Computed values

Within rev-vdW-DF2, Mo(HN(CH3)2)(N(CH3)2)3(NH2) adsorbed on Mo/N-terminated β-Mo2N(001) is found to have a nearest-neighbor distance from adsorbate Mo to surface Mo of 2.76 Å, a shortest adsorbate-to-substrate N–Mo bond distance of 2.14 Å, a d_max(Mo-N) within the adsorbate of 2.42 Å and a d_max(C-N) within the adsorbate of 1.48 Å.

Within rev-vdW-DF2, adsorbed Mo(CH3)Br3 on Mo(110) (remark: some starts fell apart, so it may be short-lived) is found to have a nearest-neighbor distance from adsorbate Mo to surface Mo of 2.55 Å, a shortest adsorbate-to-substrate Br–Mo bond distance of 2.70 Å, a shortest adsorbate-to-substrate C–Mo bond distance of 2.46 Å, a shortest adsorbate-to-substrate H–Mo bond distance of 2.15 Å, a d_max(Mo-Br) within the adsorbate of 2.85 Å and a d_Mo–C of the adsorbed species of 2.18 Å.